First-principles data

When tetragonal Au2AgAl (P4/mmm) is calculated with DFT (PBEsol), the (ρλ)_avg over directions is 9.914 10⁻¹⁶ Ω m², the ρλ perpendicular to the c-axis is 9.243 10⁻¹⁶ Ω m², the ρ0 × λ (∥ c) is 11.60 10⁻¹⁶ Ω m² and the ν (Hill average) is 0.402.
When tetragonal BaCa2Ag (P4/mmm) is calculated with DFT (PBEsol), the (ρλ)_avg over directions is 19.57 10⁻¹⁶ Ω m², the ρλ perpendicular to the c-axis is 17.84 10⁻¹⁶ Ω m², the ρ0 × λ (∥ c) is 24.29 10⁻¹⁶ Ω m², the ν (Hill average) is 0.263, the polycrystalline longitudinal elastic wave velocity vl is 2.997 km/s and the transverse elastic wave velocity in the polycrystal is 1.701 km/s.
We ran DFT (PBEsol) on WRuNi2 (I-4m2) and found that its (ρλ)_avg over directions is 9.849 10⁻¹⁶ Ω m², its ρλ perpendicular to the c-axis is 11.41 10⁻¹⁶ Ω m², its ρ0 × λ (∥ c) is 7.728 10⁻¹⁶ Ω m², its ν (Hill average) is 0.323, its polycrystalline longitudinal elastic wave velocity vl is 5.797 km/s and its transverse elastic wave velocity in the polycrystal is 2.967 km/s.
We ran DFT (PBEsol) on rhombohedral W2CGe (R3m) and found that its (ρλ)_avg over directions is 8.869 10⁻¹⁶ Ω m², its ρλ perpendicular to the c-axis is 7.998 10⁻¹⁶ Ω m², its ρ0 × λ (∥ c) is 11.34 10⁻¹⁶ Ω m², its ν (Hill average) is 0.365, its polycrystalline longitudinal elastic wave velocity vl is 4.886 km/s and its transverse elastic wave velocity in the polycrystal is 2.251 km/s.
When tetragonal HfTiCu (I4mm) is calculated with DFT (PBEsol), the (ρλ)_avg over directions is 16.98 10⁻¹⁶ Ω m², the ρλ perpendicular to the c-axis is 15.05 10⁻¹⁶ Ω m², the ρ0 × λ (∥ c) is 22.83 10⁻¹⁶ Ω m², the ν (Hill average) is 0.305, the polycrystalline longitudinal elastic wave velocity vl is 4.665 km/s and the transverse elastic wave velocity in the polycrystal is 2.472 km/s.
When rhombohedral GaSbAs2 (R-3m) is calculated with DFT (PBEsol), the (ρλ)_avg over directions is 9.773 10⁻¹⁶ Ω m², the ρλ perpendicular to the c-axis is 10.11 10⁻¹⁶ Ω m², the ρ0 × λ (∥ c) is 9.156 10⁻¹⁶ Ω m², the ν (Hill average) is 0.273, the polycrystalline longitudinal elastic wave velocity vl is 4.455 km/s and the transverse elastic wave velocity in the polycrystal is 2.490 km/s.
When AgCuZn2 (I4/mmm) is calculated with DFT (PBEsol), the (ρλ)_avg over directions is 7.480 10⁻¹⁶ Ω m², the ρλ perpendicular to the c-axis is 7.552 10⁻¹⁶ Ω m², the ρ0 × λ (∥ c) is 7.340 10⁻¹⁶ Ω m², the ν (Hill average) is 0.385, the polycrystalline longitudinal elastic wave velocity vl is 4.258 km/s and the transverse elastic wave velocity in the polycrystal is 1.839 km/s.
We ran DFT (PBEsol) on VAu (P4/mmm) and found that its (ρλ)_avg over directions is 6.295 10⁻¹⁶ Ω m², its ρλ perpendicular to the c-axis is 5.262 10⁻¹⁶ Ω m², its ρ0 × λ (∥ c) is 10.36 10⁻¹⁶ Ω m², its ν (Hill average) is 0.331, its polycrystalline longitudinal elastic wave velocity vl is 4.692 km/s and its transverse elastic wave velocity in the polycrystal is 2.361 km/s.
We ran DFT (PBEsol) on tetragonal Ba2SrAu (P4/mmm) and found that its (ρλ)_avg over directions is 23.72 10⁻¹⁶ Ω m², its ρλ perpendicular to the c-axis is 21.87 10⁻¹⁶ Ω m², its ρ0 × λ (∥ c) is 28.54 10⁻¹⁶ Ω m², its ν (Hill average) is 0.272, its polycrystalline longitudinal elastic wave velocity vl is 2.405 km/s and its transverse elastic wave velocity in the polycrystal is 1.346 km/s.
When rhombohedral BaScSe2 (R-3m) is calculated with DFT (PBEsol), the (ρλ)_avg over directions is 18.28 10⁻¹⁶ Ω m², the ρλ perpendicular to the c-axis is 17.54 10⁻¹⁶ Ω m², the ν (Hill average) is 0.259, the polycrystalline longitudinal elastic wave velocity vl is 4.445 km/s, the transverse elastic wave velocity in the polycrystal is 2.536 km/s and the elastic-constant Debye temperature TD is 284.4 K.
When HfZrPdZn (P4mm) is calculated with DFT (PBEsol), the (ρλ)_avg over directions is 11.77 10⁻¹⁶ Ω m², the ρλ perpendicular to the c-axis is 12.54 10⁻¹⁶ Ω m², the ρ0 × λ (∥ c) is 10.49 10⁻¹⁶ Ω m², the ν (Hill average) is 0.379, the polycrystalline longitudinal elastic wave velocity vl is 4.198 km/s and the transverse elastic wave velocity in the polycrystal is 1.856 km/s.
When rhombohedral Sc2GaC (R3m) is calculated with DFT (PBEsol), the (ρλ)_avg over directions is 22.48 10⁻¹⁶ Ω m², the ρλ perpendicular to the c-axis is 18.39 10⁻¹⁶ Ω m², the ρ0 × λ (∥ c) is 40.50 10⁻¹⁶ Ω m², the ν (Hill average) is 0.305, the polycrystalline longitudinal elastic wave velocity vl is 5.862 km/s and the transverse elastic wave velocity in the polycrystal is 3.105 km/s.